Calculated properties

B2 Ge1 O6 Pb1 (space group #148) by DFT-PBE → theoretical density 5.772 g/cm^3, mean nearest-neighbour distance 1.561 Å, unit cell dimension a 4.850 Å, c lattice constant 16.84 Å, average Ge-site bond length (6 nearest neighbors) 1.919 Å
ordered Ge₀.₄Si₀.₆ (space group #44), +0.5% strain applied along the [001] axis by DFT-r2SCAN → calculated minimum direct band gap 0.618 eV